First-principles data

Formula, System, Functional, Remark, Result
gas-phase reaction SnH2(thf) → SnH2 + THF, thf: tetrahydrofuran, ωB97M(2)//PBE0-D3(BJ), not checked against measurements, bond dissociation enthalpy (BDE) at 298 K 72.9 kJ/mol
gas-phase reaction S(NEt2)2 → S(NEt2) + NEt2, -, PBE0-D3(BJ), not checked against measurements, "bond dissociation enthalpy (BDE) at 298 K 182.7 kJ/mol; ΔS(298 K, 1 bar) for the reaction 200 J/(mol K)"